Tl₂CdSnTe₃Se [Cm] by PET-MAD-S 1.6 (machine-learned potential) => compression modulus 30 GPa
BaAu2As2 [P21/m] by r2SCAN => compression modulus 76 GPa
K₂SnHfSe₄ [P2/m] by SOGGA => compression modulus 39 GPa
CdZn₃S₃Te [P3m1] by PBEsol => compression modulus 62 GPa